We ran DFT (r2SCAN) on SrPt₂SnSb (space group P2₁/m) and found that its calculated band gap is 0.00 eV. We ran DFT (r2SCAN) on Pd6CuIn5 (space group Immm) and found that its calculated band gap is 0.00 eV.